Crystal  Symmetry  Case  Theory  Remark  Result
Ge(111), with one H on each top Ge atom  -  reaction Ge-H* + TiCl4 → Ge-TiCl3* + HCl (ligand exchange on a hydrogen-ended surface), surface supercell of 1.25 nm²  RPBE//r²SCAN+rVV10  not checked against measurements  activation barrier relative to the adsorbed state 2.02 eV; ETS relative to separated reactants 2.22 eV; barrier for the back reaction of the adsorbed products 0.78 eV; Ea,overall incl. desorption (largest energy increase from any state to a later one) 2.22 eV
monoclinic zirconia  P21/c, No. 14  Ca_Zr–Va_O center, charge -2, on the O site with 3 Zr at 2.05 to 2.16 Å, atom: Zr with 6 O at 2.05 to 2.33 Å, 2.0 Å from the defect  PBEsol ΔSCF on r²SCAN geometries  such values missed their lab check, which had only other elements  Zr 3d core-level shift (CLS) referenced to the ideal bulk crystal -1.40 eV
interstitial H at the (011) twin boundary in monoclinic HfO2  -  charge number -1, interfacial solute concentration of one atom per 1.13 nm^2  hybrid DFT (HSE06)  not checked against measurements; no finite-size charge correction; the two grains differ in potential  most negative segregation energy from an interstitial site in bulk HfO2 (negative if segregation is favoured) -0.80 eV
cation–anion codoped Pca2₁ ZrO2 (Y on 3.12% of cation sites, H on 1.56% of anion sites)  -  cell and ions relaxed to zero stress, single Zr31YO63H SQS cell  r²SCAN+rVV10  -  V/N_cation 34.03 Å^3; mean polar shift of the anions from ideal fluorite positions 0.283 Å
H2O on Cl-precovered Ir(111) (7.8 Cl/nm²)  -  A = 1.03 nm²  r²SCAN+rVV10//rev-vdW-DF2  the same calculation in rev-vdW-DF2 missed its lab check on clean surfaces; the layer rearranges into a higher form than its reference, and a lower one may exist; the search may have missed a lower arrangement of the layer  adsorption energy, with more negative values meaning stronger binding -1.04 eV; E_ads − E_ads(clean surface), positive if weaker -0.34 eV
pristine Co(0001)  -  surface Co atom (bonded to H and 9 Co, and to C of the adsorbate; level with the adsorbate-free surface's top heavy atom) beside the adsorbed product of the step NMe2* → MeN=CH2* + H* (earlier: NMe2 is adsorbed alone), coverage = 1.19/nm2  r²SCAN ΔSCF on r²SCAN+rVV10 geometries  its lab check passed, but had no case like this; the product may have lower forms; about the mean of a spin-split line  Co 2p3/2 CLS relative to the substrate component -0.07 eV; initial-state term of ΔEB(Co 2p3/2) relative to the substrate line -0.19 eV; ΔBE_final(Co 2p3/2) vs. substrate peak 0.12 eV
bare C54-TiSi2(001)  -  C atom (in CF; bonded to F, and to 2 Si and 2 Ti of the surface) of reacted CF2 (split into CF (on Si and Ti) and F (on Ti)), coverage 0.64 per nm²  r²SCAN ΔSCF on r²SCAN+rVV10 geometries  its lab check passed, but had no case like this; the thin slab distorts; the surface is metastable, as it has a lower form; other products may be lower  C 1s binding energy (referenced to the Fermi level, calibrated to one measured line) 284.72 eV
aluminum nitride (AlN)  -  Li_Al–Ti_Al center, charge -1, atom: Li with 4 N at 1.99 to 2.12 Å, part of the defect  r²SCAN ΔSCF  such values missed their lab check, which had only other elements  Li 1s core-level shift with respect to Li_Al in the -2 charge state 0.64 eV; initial-state contribution to the Li 1s core-level shift relative to substitutional Li on the Al site in charge state -2 0.66 eV; final-state screening term in ΔEB(Li 1s) relative to Li_Al(q = -2) -0.02 eV
β-ZrF4(100) with one added ZrF4 unit  -  reaction Zr(OiPr)* + F* + iPrOH(g) → Zr(OiPr)2* + HF(g) at the added Zr atom (originally bonded to 6 F), 1.54 nm² cell  rev-vdW-DF2//r²SCAN+rVV10  not checked against measurements; a state may be metastable  reaction energy of the ligand uptake step -0.06 eV
AlFI3(ads) → AlI3(ads) + F(ads) on Al-terminated D023-ZrAl3(110)  -  -  RPBE//rev-vdW-DF2  this method puts whole depositions too far uphill  reaction energy with each species adsorbed separately -0.51 eV
[Mo(C2H3O2)(H2O)5]2+ (solvent: water)  -  octahedral, quartet, ligand bound by 1 carboxyl O; ligand, in any protonation state: acetate  ωB97M-V/SMD//B3LYP-D4 with 12 explicit outer waters  -  total charge on the outer waters from IAO population analysis 0.67 e
Al(N(CH3)2)3 adsorbed on Al-terminated θ-CuAl2(001) precovered with 8.2 Cl per nm²  -  A = 1.83 nm²  RPBE//rev-vdW-DF2  the same calculation in rev-vdW-DF2 missed its lab check on clean surfaces; the surface itself rearranges  adsorption energy, with more negative values meaning stronger binding 0.35 eV
CuAu-I ordered InGaAs2  P-4m2  C on As's site next to Te on As's site, In and Ga in alternate (001) planes (the real alloy is mostly random), charge 0, Cs symmetry, local vibrational mode: the 3rd highest of 3  RPBE at r²SCAN's lattice  -  harmonic vibrational frequency (64-site supercell, single k-point) 506 cm⁻¹
aqueous Ti(OH)3-OTi(OH)3 + HF2⁻ reaction (Ti–O cleavage, TiO2 cluster model)  -  microsolvated by 6 extra waters, 1 mol/L etchant, metal binds the entering ligand first  LC-ωPBE-D3(BJ)/SMD//B3LYP-D4  this method missed its lab check; includes the metal's uptake of water; the metal may hold too few waters; forms with a further bridge, which can be much lower, were left out  ΔG of the product complex vs. separated reactants (25 °C) -33.8 kJ mol⁻¹
Cl-substituted α-quartz SiO2(0001) (7.0 O nm⁻² removed from the clean siloxane surface, 2 Cl added per O removed)  -  reaction O(surface) + Cl2(g) → 2 Cl(surface) + 1/2 O2(g), cell area 1.44 nm²  rev-vdW-DF2//r²SCAN+rVV10  not checked against measurements; a rebuilt layer, which a real surface needn't reach  cumulative average reaction energy up to this coverage, starting from zero 0.60 eV
tetragonal SrTiO3  I4/mcm  Cr on Ti's site, charge +2, atom: O with 1 Cr at 1.71 Å, 1 Ti at 2.21 Å and 4 Sr at 2.78 to 2.84 Å, 1.7 Å from the defect  PBEsol ΔSCF on r²SCAN geometries  such values missed their lab check; metastable, as the same atoms form a lower defect; less sure, as charge may have moved towards the hole  O 1s binding energy shift with respect to the corresponding site in the pristine bulk 0.85 eV; O 1s core-level shift with respect to the site-averaged pristine bulk value 0.86 eV